DFT results

Q: What does DFT (PBEsol) give for tetragonal CaAl2Te4 in P4/nbm (remark: doubtful)?
A: The static dielectric constant κ is 13.9.

Q: What does hybrid DFT (HSE06) give for Y2Se3 in R-3c?
A: The computed min. direct gap is 3.119 eV, the hole effective mass (harmonic mean over directions) is 0.449 mₑ, the G_Hill is 23.37 GPa, the Hill-averaged Young's modulus is 62.43 GPa, the elastic stiffness constant C11 is 93.54 GPa and the elastic stiffness constant C12 is 53.28 GPa.

Task: estimate the DFT (r2SCAN) result for tetragonal MgNi2Ga in P4/mmm (on the lattice of MgPd2Ga) (remark: without LO-TO splitting).
Answer: highest Γ-point phonon frequency 265 1/cm

When MnNi2Ga (Fm-3m) is measured, the ordered moment is 3.05 μB (for Mn, 220 K, powder neutron diffraction).
Q: What does DFT (r2SCAN) give for tetragonal MnNi2Ga in P4/mmm?
A: The average DOS within approximately ±0.2 eV of the Fermi level is 0.333 states/eV per atom, the Fermi-surface average of v_F is 5.565 10⁵ m/s, the near-E_F spin polarization is -19.79 % and the largest single-site spin moment (m_max) is 3.736 μ_B.